Calculated properties

Compound, System, Method, Remark, Result
amorphous In-Zn-O with In:Zn = 2:1, "In atom (bonded to 5 O; 2.54 Å from the defect) at an O vacancy (charge 0; the missing O was bonded to 3 In; nearest metals In at 1.9 Å, In at 2.0 Å, In at 2.5 Å, Zn at 3.0 Å and Zn at 3.1 Å)", HSE06 on r2SCAN geometries, "such values missed their lab check, which had only other elements; a learned potential made the glass", ¹¹⁵In quadrupolar coupling constant C_Q 230 MHz
"hydroxylated wurtzite ZnO(0001), with 5.6 bridging OH per nm²", "C atom (in C4H10Ga; bonded to 3 H and C; one of 2 alike) of reacted GaEt3 (split into C4H10Ga (on O) and C2H5 (on Zn)), coverage 0.92 per nm²", HSE06 ΔSCF on r2SCAN+rVV10 geometries, "its lab check passed, but had no case like this; the slab has an unscreened polarization field; the slab's own field lowers the top's lines by roughly 0.2 eV against the substrate's; other products may be lower", binding energy E_b of the carbon 1s level with respect to the vacuum level of the surface without adsorbates (calibrated to one measured line) 287.89 eV